[r2SCAN with semicore states] amorphous In-Ga-Zn oxide (In:Ga:Zn = 1:3:2), Ga atom (bonded to 4 O at 1.82 to 1.86 Å), defect-free, quenched sample 6 (remark: such values missed their lab check; a learned potential made the glass): C_Q(⁷¹Ga) = 24.9 MHz
[PBEsol on r2SCAN geometries] extra gallium atom in compacted amorphous SiO2, charge +1, mean over cells (remark: not checked against measurements; the glass is a bond-switching model): barrier for 10 Å migration out of its deepest site = 1.39 eV
[r2SCAN meta-GGA] amorphous phase of In-Ga-Zn-O with 4:1:1 cation stoichiometry, O atom (bonded to 3 In and 1 Ga; 3.37 Å from the defect) at an O vacancy holding two H (charge +2; as one H on metal and a hydroxyl; the missing O was bonded to 4 In; nearest metals In at 2.1 Å, In at 2.3 Å, In at 2.5 Å, In at 2.6 Å and Ga at 3.3 Å) (remark: not checked against measurements; a learned potential made the glass; without the cell's charged background, about 0.2 eV higher per unit of positive charge; with the core hole its sign may differ): O 1s binding energy shift without final-state effects, relative to the O average in the defect-free film = 0.56 eV, defect-induced initial-state shift in the O 1s binding energy of the same atom = 0.07 eV
[DFT (PBEsol)] α-cristobalite SiO2(101) surface with 4.9 single silanol groups per nm², band of the symmetric N-C stretch of CH3 bonded to N (3 modes per cell) at the reacting site before the step O-Mo(NMe2)3* → O-MoH(NMe2)2* + MeN=CH2 (earlier: Mo(NMe2)4 binds at O-H and loses NMe2 as HNMe2), 1.6 nm² cell (remark: not checked against measurements; rough, from few k-points): IIR per cell (in-plane, x + y) = 160 km/mol
[DFT (PBEsol)] H2S/zb-ZnS(110) (one molecule per top-layer Zn, 1/3 dissociated into SH and H), band of the bend of SH bonded to three Zn (the higher in wavenumber of 2 such; one mode per cell) at the reacting site after the step S-H* + HfCl4 → S-HfCl3* + HCl, 1.2 nm² cell (remark: not checked against measurements; the product may have lower forms): IR intensity per cell from the dynamic dipole normal to the surface = 0.9 km/mol
[HISS] anatase (TiO2), Ge_Ti center, net spin 1 μB at charge +1 and 0 μB at charge 0 (remark: such values missed their lab check): effective phonon frequency ħΩ for charge state +1 in the +1/0 configuration coordinate diagram = 41 meV, Franck–Condon shift dFC in charge state 0, from the geometry of charge state +1 = 1.69 eV, Huang–Rhys factor S for relaxation in charge state 0 from the geometry of charge state +1 = 33, effective phonon frequency ħΩ for charge state 0 in the +1/0 configuration coordinate diagram = 47 meV, full width at half maximum of the emission band at 0 K for electron capture at charge +1 = 0.67 eV
[RPBE on r2SCAN geometries] VN (P-6m2), interstitial Ag (Ag_i) diffusion (remark: not checked against measurements): true interstitial energy above the ground-state configuration on a host lattice site = 0.87 eV
[DD-PBE0 on HSE06 geometries] monoclinic ZrO2 (P21/c), F on O's site next to Ti on Zr's site, charge -1, spin 1, on the O site with 3 Zr at a mean 2.09 Å, about C1 symmetry, nucleus: Ti with 6 O at 2.14 to 2.29 Å and 1 F at 2.20 Å, part of the defect and with the most spin (remark: not checked against measurements): ⁴⁷Ti quadrupolar coupling constant = 19.7 MHz
[rev-vdW-DF2] CoCp2 adsorbed on θ-TaN(0001), with a full layer of NH in the places of the next N, coverage 1.12 per nm², intact (remark: not checked against measurements; an idealized termination): E_slab+ads − E_slab − E_ads,free = -0.51 eV
[ωB97M-V//r2SCAN+rVV10] clean GaAs (110) facet, reaction Ga(CH3)3(g) → Ga(CH3)2* + CH3* (dissociative adsorption; Ga(CH3)2 goes to the Bi atom and CH3 to the Ga atom) at two bonded surface atoms (bare Ga and bare Bi), 1.35 nm² cell (remark: not checked against measurements): binding energy before reaction (negative if bound) = -0.56 eV, E(product) − E(separated reactants) = -1.05 eV
[r2SCAN with semicore states] amorphous In-Zn-O with In:Zn = 1:2, In atom (bonded to 6 O at 2.15 to 2.30 Å), defect-free, quenched sample 3 (remark: such values missed their lab check, which had only other elements; a learned potential made the glass): ¹¹⁵In C_Q = 111 MHz
[DFT (PBEsol)] wurtzite ZnO (P63mc), Ni migration by the interstitial mechanism, path: the lowest for long-range travel within one plane, charge +2 (remark: a rival form or path lies close; the supercell may bias an open shell's anisotropy; a doubtful electronic state; not checked against measurements): lowest principal component of the activation elastic dipole tensor, transition state minus the orientation average of the ground state (positive if the crystal expands) = 2.7 eV, middle eigenvalue of ΔP = P_saddle − ⟨P_ground state⟩, with ⟨ ⟩ the average over orientations (positive for lattice expansion) = 4.9 eV, maximum eigenvalue of the elastic dipole difference P_saddle − ⟨Pgs⟩, with ⟨ ⟩ the average over orientations (positive = expansive) = 6.4 eV
[RPBE-D3//r2SCAN+rVV10] ZrCl4/AlN(0001) with OH and H2O on the top-layer Al atoms in a 3:1 ratio, coverage 1.00 per nm², intact (remark: not checked against measurements; partly dissociated, with a bond stretched by over 18%; the slab has an unscreened polarization field; the surface is metastable, as it has a lower form; a bond of the surface opens): E_slab+ads − E_slab − E_ads,free = -1.53 eV
[r2SCAN+rVV10] (111) facet of SrF2, reaction Sr* + 2 F* + HNMe2(g) → Sr vacancy + SrF(NMe2)(g) + HF(g) at a top Sr atom (originally bonded to 7 F), 1.29 nm² cell (remark: this method missed its lab check on which materials etch): overall reaction energy per atom removed = 8.48 eV
[r2SCAN meta-GGA] an extra Zn atom in amorphous Na2Si2O5, charge 0, mean over cells' lowest sites (remark: a learned potential made the glass): electrons lost by Zn according to Bader charge analysis = 0.04 e, net magnetic moment (spin) = 0.0 Bohr magnetons
[HSE06 hybrid DFT] h-BN (P6_3/mmc), Va_B center, at the measured lattice, charge 0, spin 1/2, about C2v symmetry, nucleus: N with 3 B at 1.45 to 1.46 Å, 4.42 Å from the atom with the most spin, mean of 2 alike (remark: may be spin-contaminated): PAW-sphere p spin population of the atom = -0.031 electrons
[PBEsol ΔSCF on r2SCAN+rVV10 geometries] bare W(110) surface, C atom (in C12H30MoN4; bonded to 3 H and N; one of 4 alike) of reacted Mo(NtBu)2(NMe2)2 (split into C10H24MoN3 (on W) and C2H6N (on W)), coverage 0.67 per nm² (remark: its lab check passed, but had no case like this; other products may be lower): C 1s binding energy (referenced to the Fermi level, calibrated to one measured line) = 285.13 eV
[r2SCAN+rVV10] a shorted capacitor of wurtzite Al0.67Sc0.33N (0001) between Mo(110) electrodes, 8 cation planes thick, ordered alloy with zigzag chains of the rarer cation, bcc Mo strained to fit the film, abrupt single-domain model, polarized from bottom to top, with one N moved from the film's outermost layer into the electrode at the top interface, one per 83 Å², neutral cell (remark: not checked against measurements): energy cost of moving the N atom from the film into the electrode = 2.12 eV, number of electrons accepted from the defect by the atoms of the bottom electrode itself, from Bader charge analysis = 0.04, electron donation from the defect to the top electrode (TE) atoms by Bader partitioning = -1.22, Bader charge, displaced N atom = -1.35 e, d_pen of the moved N past the electrode's first metal plane = 0.91 Å
[r2SCAN+rVV10//rev-vdW-DF2] reaction Cu(CF2C(O)CHC(CF3)O)(hfac)* → Cu(hfac)* + CF2C(O)CHC(CF3)O* on Al/Cu-terminated η2-CuAl(001) (axes b < c < a), hfac: hexafluoroacetylacetonate (remark: the same calculation in rev-vdW-DF2 missed its lab check; the barrier may be too low, as DFT didn't follow the whole path): activation energy from the adsorbed reactant = 0.19 eV
[optB88-vdW//rev-vdW-DF2] adsorbed AlH(CH3)2 on RhAl(110) (mixed Al/Rh termination, PF3 precoverage 3.0 nm⁻²), 1.01 nm² cell (remark: the same calculation in rev-vdW-DF2 missed its lab check on clean surfaces; a bond is so stretched that an adsorbate may be little more than its pieces): change in E_ads with respect to the pristine surface (positive = less strongly bound) = 0.20 eV
[PBEsol ΔSCF on r2SCAN+rVV10 geometries] Ru(0001)-(1×1)-H with H in all fcc hollows, surface Ru atom (bonded to 2 H and 9 Ru, and to S of the adsorbate; 0.1 Å above the adsorbate-free surface's top heavy atom; one of 2 alike) beside intact adsorbed SO2, coverage 0.99 per nm² (remark: a bond of the surface opens): Ru 3d5/2 binding energy (referenced to the Fermi level, calibrated to one measured line) = 279.79 eV, EB(Ru 3d5/2) − EB(substrate Ru 3d5/2) = -0.20 eV
[r2SCAN meta-GGA] Al3Ir (P6_3/mmc), free-standing 0.64 nm thick (11-20) film, 3 atomic layers, 300 K, current along [0001] (remark: not checked against measurements): G_ball/W (ΔEF = -0.2 eV) = 3.66 G₀/nm, G_ball/W (ΔEF = -0.1 eV) = 3.14 G₀/nm, G_ball/W (ΔEF = +0.1 eV) = 3.47 G₀/nm, G_ball/W (ΔEF = +0.2 eV) = 3.02 G₀/nm
[r2SCAN meta-GGA] interstitial F at the coincidence interface of C54 TiSi2(001) with N-terminated wurtzite AlN(000-1), one solute atom per 0.79 nm², matched at 4:9 surface cells, rotated by 0.1°, AlN strained by 2.5% and 1.9%, with a the shortest axis and c the longest (remark: not checked against measurements; an idealized interface, with no sites tried inside the AlN; the fracture surfaces are metastable; a lower, rearranged form on a fracture surface isn't counted; the conductor would break within itself first; includes a transfer of charge that parted faces wouldn't have): surface segregation energy of an interstitial solute from bulk TiSi2 onto the AlN fracture surface (< 0 when bound) = -2.28 eV
[LAK on r2SCAN geometries] amorphous In-Zn-O with In:Zn = 1:5, O atom (bonded to 1 In and 3 Zn; 3.21 Å from the defect) at an O vacancy (charge +2; the missing O was bonded to 4 Zn; nearest metals Zn at 1.7 Å, Zn at 2.4 Å, Zn at 2.7 Å, Zn at 2.9 Å and In at 3.1 Å) (remark: such values missed their lab check; a learned potential made the glass; includes a lasting rearrangement of the glass): ¹⁷O QCC (C_Q) = 2.41 MHz